First-principles data

With CCSD(T)//PBE0-D3(BJ), we obtain for the gas-phase reaction SiH3Br → SiHBr + H2 (remark: not checked against measurements) a ΔH<sub>r</sub>(T = 298 K) of 192.0 kJ mol⁻¹. Calculations on Ga-doped wurtzite Al<sub>0.75</sub>Sc<sub>0.25</sub>N with Ga on 8.33% of cation sites (stress-free, one quasi-random Al32Sc12Ga4N48 cell, uniform polarization reversal through the layered hexagonal structure) with PBEsol yield a P<sub>s</sub> along c (ΔP/2) of 117.2 μC/cm². Calculations on YZnGa (P63/mmc) (r2SCAN structure) with HSE06 + Boltzmann transport with a constant relaxation time (remark: the same calculation in r2SCAN missed its lab check on Hall coefficients for a constant mean free path; a component's sign depends on the scattering that is assumed) yield an ordinary Hall coefficient R<sub>0</sub> at 295 K in a weak field parallel to a (negative for electron-like carriers) of 1.31 ×10⁻¹⁰ m³/C, an ordinary Hall resistivity per unit field ρ<sub>H</sub>/B at 295 K for weak B along c (negative for electron-like conduction) of 3.35 ×10⁻¹⁰ m³/C and an ordinary R<sub>H</sub> at 295 K (low-field limit, directional average, negative if electron-like) of 1.99 ×10⁻¹⁰ m³/C. Calculations on a C atom (in a molecule with no bond to the surface; bonded to 3 C and Hf; one of 2 alike) of intact adsorbed Hf(MeCp)2Me(OMe) on non-crystalline SiO<sub>2</sub> carrying 4.1 OH per nm² of surface (coverage 0.69 per nm²) with PBEsol ΔSCF on r2SCAN+rVV10 geometries (remark: its lab check passed, but had no case like this; one small patch, and a learned potential made the glass; the surface is metastable, as it has a lower form) yield an E<sub>B</sub>(C 1s) (adsorbate-free surface E<sub>vac</sub> = 0, calibrated to one experimental line) of 290.34 eV. Calculations on the aqueous-phase reaction between CH<sub>3</sub>C(O)OOH and Si(OH)(SiH<sub>3</sub>)<sub>3</sub> forming CH<sub>3</sub>COOH and Si(OH)(SiH<sub>3</sub>)<sub>2</sub>(OSiH<sub>3</sub>) (undissociated molecules at 1 mol/L in pure water, no explicit solvent) with r2SCAN-D4/SMD//B3LYP-D4 (remark: checked against only a few measurements) yield a Gibbs free energy of reaction at 25 °C of -497.4 kJ mol⁻¹. With r2SCAN, we obtain for Zn and Nb co-doped wurtzite GaN (25% and 12.5% of cation sites, respectively) (stress-free, one quasi-random Ga30Zn12Nb6N48 cell, single domain) (remark: the same calculation in r2SCAN+rVV10 missed its lab check) a d<sub>33</sub> of 4.7 pm/V, a d<sub>31</sub> of -2.0 pm/V, a d<sub>15</sub> of -2.5 pm/V and a piezoelectric strain coefficient d33,f of a laterally clamped film, along c of 3.31 pm/V. Calculations on β-Ga<sub>2</sub>O<sub>3</sub>:W (C2/m, [W] = 9.5×10²⁰ cm⁻³, on 2.5% of Ga sites) (periodic array of neutral dopants, site beside 6 O, at the undoped r2SCAN lattice, no spin-orbit coupling) with LAK on r2SCAN geometries (remark: not checked against measurements; dopant states pin the Fermi level, so the carrier count is an estimate) yield a mag. moment/dopant of 2.93 μ_B, a magnetic moment of the tungsten atom of 2.27 μ_B and a magnetic moment on the atoms neighboring W of 0.12 μ_B. With HSE06, we obtain for a Cu dopant on a Ti site (CuTi) in anatase TiO<sub>2</sub> (charge +1, spin 2, about Cs symmetry, nucleus: Ti with 6 O at 1.84 to 2.28 Å, 3.32 Å from the atom with the most spin) (remark: a lower, rearranged state exists) a net spin within the atom's Voronoi cell of -0.037 electrons, a local s-channel spin population (PAW-sphere projection) of -0.003 electrons, a site-projected net spin of p character (PAW sphere) of -0.005 electrons and an atomic d spin population ρ<sub>d</sub> (PAW sphere) of -0.035 electrons.